Compound, Symmetry, Theory, Formation enthalpy [eV atom⁻¹]
triclinic Tl2ReTc3O16, P1, r2SCAN+rVV10, -1.4
triclinic KMo2O4, P-1, DFT (r2SCAN), -2.0
triclinic Lu15AgTi7WO40, P1, r2SCANh, -3.5
monoclinic LiSrGaN2, P21/c, DFT (r2SCAN), -0.7
trigonal Sc3Zr4Hg4B12, P-3m1, DFT (r2SCAN), -0.8
PtSe4, P21/c, rev-vdW-DF2, -0.2
Cs3LuH6, P21/c, hybrid DFT (HSE06), -0.3
tetragonal SrBiCuO2S, P4/nmm, optB86b-vdW, -1.5
triclinic LiSr2CuGa2Te2O12, P-1, r2SCAN+U, -2.0
rhombohedral Na4BiNb3O12, R-3, DFT (r2SCAN), -2.4
rhombohedral Sn4SF6, R3, r2SCAN+rVV10, -2.0
trigonal LiInP2Se6, P-31c, r2SCAN+rVV10, -0.5